Computed values

| compound | case | functional | remark | isotropic hyperfine coupling a_iso of gallium-69 [MHz] | smallest-magnitude principal component of the ⁶⁹Ga HFC tensor [MHz] | intermediate-magnitude principal value of the ⁶⁹Ga hyperfine tensor [MHz] | largest-magnitude principal value of the ⁶⁹Ga hyperfine tensor [MHz] |
|---|---|---|---|---|---|---|---|
| amorphous indium gallium oxide with an atomic In:Ga ratio of 1:2 | Ga atom (neighbours O at 1.82, 1.84, 1.85 and 1.86 Å; nearest metal Ga at 2.97 Å; 6.5 Å from the defect) at an O vacancy holding one H (charge 0; as H on metal; the missing O was bonded to 2 In and 2 Ga; nearest metals Ga at 1.7 Å, Ga at 2.3 Å, In at 2.4 Å, In at 2.6 Å and Ga at 3.6 Å) | LAK on r2SCAN geometries | not checked against measurements; a learned potential made the glass; it may ionize in a larger cell; the isotropic part lacks core polarization; this form is never the stable one in HSE06 | 165 | 159 | 160 | 176 |
| amorphous Ga-Zn oxide (Ga:Zn = 1:5) | Ga atom (neighbours O at 1.88, 1.88 and 1.91 Å; H at 2.15 Å; nearest metal Zn at 2.86 Å; 1.57 Å from the defect) with the most spin in its sphere at an O vacancy holding one H (charge 0; as H on metal; the missing O was bonded to 1 Ga and 2 Zn; nearest metals Ga at 1.6 Å, Zn at 1.9 Å, Zn at 1.9 Å, Zn at 2.9 Å and Ga at 3.2 Å) | LAK on r2SCAN geometries | not checked against measurements; a learned potential made the glass; it may ionize in a larger cell; the isotropic part lacks core polarization; this form is never the stable one in HSE06 | 1828 | 1772 | 1777 | 1935 |
| amorphous-phase Ga2O3 | Ga atom (neighbours O at 1.85, 1.85 and 1.89 Å; nearest metal Ga at 2.82 Å; 1.41 Å from the defect) with the most spin in its sphere at an O vacancy with one H 2.9 Å away (charge 0; as H on metal; the missing O was bonded to 3 Ga; the metals nearest to the vacant site are Ga at 1.4 Å, Ga at 1.8 Å, Ga at 2.6 Å, Ga at 3.4 Å and Ga at 3.5 Å) | r²SCAN | not checked against measurements; a learned potential made the glass; this method's Ga and In couplings were 30 to 70% too small in two measured radicals; the isotropic part lacks core polarization; this form is never the stable one in HSE06 | 2158 | 2087 | 2093 | 2295 |
| amorphous gallium zinc oxide with an atomic Ga:Zn ratio of 5:1 | Ga atom (neighbours O at 1.82, 1.83, 1.86 and 1.89 Å; nearest metal Ga at 2.90 Å; 4.24 Å from the defect) at an O vacancy with one H 2.5 Å away (charge 0; as H on metal; the missing O was bonded to 2 Ga and 1 Zn; the metals nearest to the vacant site are Ga at 1.7 Å, Ga at 1.8 Å, Zn at 2.4 Å, Ga at 2.9 Å and Ga at 3.1 Å) | HSE06 on r2SCAN geometries | not checked against measurements; a learned potential made the glass; this method's Ga and In couplings were 30 to 70% too small in two measured radicals; the isotropic part lacks core polarization; this form is never the stable one in HSE06 | 20.7 | 18.7 | 19.3 | 24.0 |
| amorphous In-Ga oxide (In:Ga = 1:5) | Ga atom (neighbours O at 1.87, 1.87 and 1.89 Å; nearest metal In at 2.95 Å; 1.66 Å from the defect) with the most spin in its sphere at an O vacancy holding one H (charge 0; as H on metal; the missing O was bonded to 1 In and 2 Ga; nearest metals Ga at 1.7 Å, In at 1.9 Å, Ga at 2.3 Å, Ga at 3.3 Å and In at 3.4 Å) | HSE06 on r2SCAN geometries | not checked against measurements; a learned potential made the glass; this method's Ga and In couplings were 30 to 70% too small in two measured radicals; the isotropic part lacks core polarization; this form is never the stable one in HSE06 | 2999 | 2927 | 2930 | 3139 |